DFT results

DFT-r2SCAN run on TiSi2 (Strukturbericht C54), (113) twin boundary, Co on Ti site, substituting on the most compressed Ti site, one solute atom per 0.72 nm², with a the shortest axis and c the longest (remark: not checked against measurements) finished: segregation energy from a substitutional site in bulk TiSi2 (negative if bound) = -0.05 eV
RPBE run on C54 TiSi2(001)/3C-SiC(111) (Si-terminated) coincidence interface with Ru at a substitutional Ti site, one solute in every 0.59 nm², 3:7 surface cells coincident, 10.7° twist, SiC lattice strained by 1.6% and 1%, axes ordered from a (shortest) to c (longest) (remark: not checked against measurements; an idealized interface, with no sites tried inside the SiC) finished: segregation energy from a substitutional site in bulk TiSi2 (negative if bound) (most stable site) = -0.80 eV
r²SCAN+rVV10 run on Mn substituting for Si at the coincidence interface of C54 TiSi2(001) with two sheets of graphene, one solute atom per 0.59 nm², matched at 1:4 surface cells, rotated by 0.1°, graphene strained by -2.8% and -3.4%, with a the shortest axis and c the longest (remark: not checked against measurements; an idealized interface, with no sites tried inside the graphene) finished: segregation energy from a substitutional site in bulk TiSi2 (negative if bound) (most stable site) = -1.83 eV